Calculated properties

compound & space group & system & theory & theoretical energy gap [eV] \\
\hline
Na$_2$SrPbBr$_6$ & R3 & - & MVS & 4.7 \\
BiInO3 & Pna21 & +1.5% biaxial strain in the (010) plane, other dimensions held & r²SCAN0 & 5.3 \\